Calculated properties

Compound & Case & Functional & Remark & Result \\
\hline
CH3CCHC* → CH2CCHC* + H* on Ni(111) & - & harmonic transition-state theory on rev-vdW-DF2 & this method missed its lab check on barriers & decadic logarithm of the forward rate coefficient in s⁻¹ at 200 °C 9.1; decadic logarithm of the forward rate coefficient in s⁻¹ at 300 °C 9.7; decadic logarithm of the forward rate coefficient in s⁻¹ at 400 °C 10.1; log10(k_rev/s⁻¹) at 300 °C, per site at unit coverages 8.6 \\
F-terminated TiN(111) (a full F monolayer on the sites of the next N layer) & H2 adsorbed, 0.93 nm² of surface per supercell & r²SCAN+rVV10 & - & shortest hydrogen–fluorine distance, from the molecule to the surface 2.83 angstrom; Bader charge of the adsorbate 0.01 e \\
4H-SiC:Ge (P63mc, 1.56% of Si sites, [Ge] = 7.6×10²⁰ cm⁻³) & periodic neutral impurity centers of 3m symmetry, hexagonal site with a first shell of 4 C, pristine r2SCAN lattice vectors, non-SOC calculation & TASK on r²SCAN geometries & the same calculation in HSE06 missed its lab check; another form is close in energy, and other methods may prefer it & calculated doping-induced band gap change between the host-like band edges 0.007 eV \\
exchange reaction Ga(CH3)3(g) + SiH2I2(g) → Ga(CH3)2I(g) + SiH2ICH3(g) & - & PBE0-D3(BJ)//ωB97X-D3(BJ) & not checked against measurements & ΔH_rxn at 298 K -88.6 kJ/mol \\
sulfur at the coincidence-lattice interface of copper (111) with the nitrogen-terminated (111) face of TiN & one solute atom per 0.66 nm², with TiN strained -2.4% and -2.4% to fit a 4:3 surface-cell match at 30° rotation & RPBE & not checked against measurements; an idealized interface, with no sites tried inside the TiN & minimum segregation energy over all sites, relative to a substitutional site in bulk Cu (negative if bound) -0.13 eV \\
wurtzite Al0.75Sc0.25N alloyed with La at 16.7% of the cation sites & zero stress, single Al28Sc12La8N48 SQS, monodomain state & PBEsol & the same calculation in r2SCAN+rVV10 missed its lab check & piezoelectric tensor component d33 22.4 pm/V; piezoelectric tensor component d31 -9.7 pm/V; piezoelectric tensor component d15 -9.3 pm/V; d33,f (clamped film, along c) 11.07 pm/V \\
interstitial C near the interface of SiO2 on 4H-SiC(11-20) & 0.9 Å into the 4H-SiC from interface 1, bonded to 1 C + 2 Si at charge +2, bonded to 1 C + 3 Si at charge -2 & HSE06 & one site in one model; a lower state of another sort isn't counted; the defect moves or rebonds away from this site; not converged with the cell's size; this method missed its lab check & defect effective U parameter centered on charge state -1 -0.44 eV \\
rock-salt HgTe & after r2SCAN structural relaxation & r²SCAN + Boltzmann transport with a constant relaxation time & this method missed its lab check on Hall coefficients for a constant mean free path; without dispersion, so weakly bound layers or chains may lie too far apart; the lattice has imaginary phonons at 295 K in one or more functionals; the mean Hall coefficient's sign depends on the scattering that is assumed & ordinary Hall coefficient R0 in the weak-field limit at 295 K (negative for electron-like carriers) -2.44 ×10⁻¹⁰ m³/C \\